compound, symmetry, case, theory, calculated E_gap [eV]
Ta-Nb-Mn compound TaNbMn, #74, ↑↓↑↓ spin stacking of (100) planes, DFT-r2SCAN, 0.00
PbSn4Se5 (lead tin selenide), #12, "under biaxial strain of +2.4% in the (001) plane, other dimensions fixed", DFT-HSE06, 0.00
Cr-Ag compound CrAg5, #12, -, LAK, 0.00
In2Si4O11, #2, -, v2-sregTM, 2.45